Compound, Symmetry, Method, Remark, Energy of mixing from SnPt2O6 and SnIr2O6 in the C2/m structure [meV/atom]
SnIrPtO6, Cm, SevenNet-0 (machine-learned potential), doubtful: it includes the strain energy of another functional's geometry, -2.018